DFT results

Formula  Symmetry  Theory  Result
ZrRh2Si  Cmcm  r²SCAN  occupation n_4d per Rh atom 8.3; Rh 4d-band center vs. E_F (occupied states) -2.79 eV; occupation n_4d per Zr atom 2.9; Zr 4d-band center vs. E_F (occupied states) -2.42 eV; occupation n_3p per Si atom 2.7; Si 3p-band center vs. E_F (occupied states) -4.15 eV
KRb3I4  P2/c  r2SCAN+rVV10  occupation n_4p per Rb atom 6.0; centre of gravity of the occupied Rb 4p states with respect to the top of the valence band -9.37 eV; occupation n_3p per K atom 6.0; centre of gravity of the occupied K 3p states with respect to the top of the valence band -12.29 eV; occupation n_5p per I atom 5.7; centre of gravity of the occupied I 5p states with respect to the top of the valence band -0.48 eV
V8NbHf3  R3m  r²SCAN  occupation n_5d per Hf atom 3.1; Hf 5d-band center vs. E_F (occupied states) -1.29 eV; occupation n_4d per Nb atom 4.3; Nb 4d-band center vs. E_F (occupied states) -1.32 eV; occupation n_3d per V atom 4.0; V 3d-band center vs. E_F (occupied states) -1.13 eV
ZnHgTl2Cl6  C2/m  r2SCAN+rVV10  occupation n_6s per Tl atom 2.0; centre of gravity of the occupied Tl 6s states with respect to the top of the valence band -2.75 eV; occupation n_6p per Tl atom 0.7; occupation n_5d per Hg atom 9.9; centre of gravity of the occupied Hg 5d states with respect to the top of the valence band -5.63 eV; occupation n_3d per Zn atom 10